Compound, Symmetry, Method, Result
FeNi6Cu, P4/mmm, r2SCAN meta-GGA, shortest Fe–Ni bond length 2.47 angstrom; Ni–Ni nearest-neighbor distance 2.47 angstrom; shortest Ni–Cu bond length 2.48 angstrom
RhBa₆P₂Cl₃, "C2/m, no. 12", r2SCAN+rVV10, shortest Ba–Rh bond length 3.05 angstrom; shortest Ba–P bond length 3.15 angstrom; shortest Ba–Cl bond length 3.33 angstrom
NbS₂ (niobium disulfide), "R3̄m, no. 166", r2SCAN+rVV10, shortest Nb–S bond length 2.48 angstrom
GaAuCaSr, "Amm2, no. 38", r2SCAN meta-GGA, shortest Au–Ga bond length 2.67 angstrom; shortest Ca–Au bond length 3.14 angstrom; shortest Sr–Ga bond length 3.28 angstrom
Ga₄Pt₃Ba, "P4/mmm, no. 123", r2SCAN meta-GGA, shortest Pt–Ga bond length 2.54 angstrom; shortest Ba–Pt bond length 3.42 angstrom
InZn₂Zr, "P4/mmm, no. 123", r2SCAN meta-GGA, shortest Zn–In bond length 2.94 angstrom; shortest Zr–Zn bond length 2.94 angstrom
YSrBr₅, "P2₁/m, no. 11", r2SCAN+rVV10, shortest Y–Br bond length 2.81 angstrom; shortest Sr–Br bond length 3.00 angstrom
MnNiZnTe₃, "P2₁/m, no. 11", r2SCAN+rVV10, shortest Ni–Te bond length 2.53 angstrom; shortest Zn–Te bond length 2.63 angstrom; shortest Ni–Mn bond length 2.64 angstrom
C19H12BrN, P-1, r2SCAN+rVV10, shortest C–H bond length 1.08 angstrom; shortest C–N bond length 1.33 angstrom; C–C nearest-neighbor distance 1.36 angstrom; shortest C–Br bond length 1.91 angstrom
Mn3Sn, Pmmn, r2SCAN meta-GGA, Mn–Mn nearest-neighbor distance 2.73 angstrom; shortest Mn–Sn bond length 2.80 angstrom
Ca13Sc6F43, R3, r2SCAN meta-GGA, shortest Sc–F bond length 2.08 angstrom; shortest Ca–F bond length 2.29 angstrom
Zr₂Te, "C2/m, no. 12", r2SCAN+rVV10, shortest Zr–Te bond length 2.91 angstrom; Zr–Zr nearest-neighbor distance 3.05 angstrom
Sc₆BiSe₂S₃, "C2/m, no. 12", r2SCAN meta-GGA, shortest Sc–S bond length 2.55 angstrom; shortest Sc–Se bond length 2.78 angstrom; shortest Bi–Sc bond length 2.89 angstrom
Ga₂PtHf, "Cmcm, no. 63", r2SCAN meta-GGA, Ga–Ga nearest-neighbor distance 2.51 angstrom; shortest Pt–Ga bond length 2.53 angstrom; shortest Hf–Pt bond length 2.80 angstrom
CdBe2Se3, Fdd2, r2SCAN meta-GGA, shortest Be–Se bond length 2.21 angstrom; shortest Cd–Se bond length 2.60 angstrom
In₂Pd₄Y₃, "C2/m, no. 12", r2SCAN meta-GGA, Pd–Pd nearest-neighbor distance 2.71 angstrom; shortest Pd–In bond length 2.73 angstrom; shortest Y–Pd bond length 2.82 angstrom
NpCmPo₆, "Amm2, no. 38", r2SCAN+rVV10, Po–Po nearest-neighbor distance 3.20 angstrom; shortest Cm–Po bond length 3.33 angstrom; shortest Np–Po bond length 3.33 angstrom
Pd₃MgAs, "C2/m, no. 12", r2SCAN meta-GGA, shortest Pd–As bond length 2.53 angstrom; shortest Mg–Pd bond length 2.72 angstrom
Ni₄MnTa, "F4̄3m, no. 216", r2SCAN meta-GGA, Ni–Ni nearest-neighbor distance 2.33 angstrom; shortest Mn–Ni bond length 2.74 angstrom; shortest Ta–Ni bond length 2.75 angstrom
AlGa₂PdSc₄, "R3̄m, no. 166", r2SCAN meta-GGA, shortest Sc–Pd bond length 2.83 angstrom; shortest Sc–Ga bond length 2.86 angstrom; shortest Sc–Al bond length 2.92 angstrom
SnNiRb₂Br₆, "Fm3̄m, no. 225", r2SCAN+U+rVV10, shortest Ni–Br bond length 2.55 angstrom; shortest Sn–Br bond length 2.87 angstrom; shortest Rb–Br bond length 3.84 angstrom
Zr₄CeS₈, "R3̄m, no. 166", r2SCAN meta-GGA, shortest Zr–S bond length 2.56 angstrom; shortest Ce–S bond length 2.80 angstrom
C₁₄H₁₅NO₆, "P1̄, no. 2", r2SCAN+rVV10, shortest C–H bond length 1.08 angstrom; shortest C–O bond length 1.21 angstrom; shortest O–N bond length 1.23 angstrom; C–C nearest-neighbor distance 1.34 angstrom
Al₂Ir₃La₅, "I2₁3, no. 199", r2SCAN meta-GGA, shortest Ir–Al bond length 2.65 angstrom; shortest La–Ir bond length 2.83 angstrom